Computed values

Al4Ga2P5As (space group Cm, #8)
functional: r²SCAN
remark: doubtful
m_e*: 0.33 m0

C2N2Te3 (space group Pnma, #62), +1.2% biaxial strain in the (100) plane
functional: r²SCAN+D3(BJ)
m_e*: 0.63 m0

α-KrF2 (space group I4/mmm), at 1 GPa
functional: HSE06+D3
m_e*: 1.05 m0

Nb2GeO6 (space group C2/c), on the lattice of Nb2SnO6
functional: r²SCAN
m_e*: 1.37 m0

MoSrS4 (space group I4_1/amd, #141), +3% biaxial strain in the (001) plane
functional: vdW-DF-cx
m_e*: 0.60 m0

V2Sr3O8 (space group C2, #5), +0.8% biaxial strain in the (001) plane
functional: PBEsol
remark: doubtful
m_e*: 2.03 m0

NaBr (space group P6_3/mmc, #194), at 3 GPa
functional: PBEsol
m_e*: 0.36 m0

CaSrBa2Se3S (space group P1, #1)
functional: N12
m_e*: 0.42 m0

Cs2H2SSe (space group P-1, #2), P-1 order with 100% unlike pairs
functional: PBEsol
m_e*: 0.36 m0

AgLi2F3 (space group P-3m1, #164), at 1.5 GPa
functional: r²SCAN
m_e*: 1.19 m0

C14H6Mn2O6 (space group P-1, #2), at 6 GPa
functional: r²SCAN+rVV10
remark: doubtful
m_e*: 4.98 m0

LaF3 (space group Pmmn, #59)
functional: PBEsol
m_e*: 5.62 m0

Bi2TeO6 (space group Cmce), at 6 GPa
functional: PBEsol
m_e*: 0.46 m0

La2SiO5 (space group C2/c, #15), -3% biaxial strain in the (001) plane
functional: HSE06
m_e*: 0.70 m0

SnLi8SiO8 (space group Amm2, #38)
functional: GLLB-SC
m_e*: 0.76 m0

CdZnTe2 (space group P-4m2, #115), +1.5% uniaxial strain along [110]
functional: LDA
m_e*: 0.06 m0